Calculations on CdSO3-II (P21/c) with r2SCAN yield a conduction-band effective mass along the bc-plane normal of 0.73 m_e, an electron effective mass me* along the b direction of 1.1 m_e and an electron mass parallel to the c-axis of 1.6 m_e.
With r2SCAN, we obtain for Ca₂Zn₂Ge₃ (Cmcm) a closest Ge–Ge contact distance of 2.48 Å, a minimum Zn–Ge interatomic distance of 2.52 Å and a minimum Ca–Ge interatomic distance of 3.08 Å.
Calculations on Co5Zn2SiB2 (P4/mbm) with r2SCAN yield a G of 124 GPa, a Young's modulus of elasticity of 317 GPa, a ν of 0.28, a ρ_calc of 8.06 g/cc, a bulk modulus under hydrostatic loading of 238 GPa and a universal anisotropic index of 0.11.
With r2SCAN, we obtain for NiTi₆N₄ (Cmcm) a DOS at EF of 0.47 per eV per atom.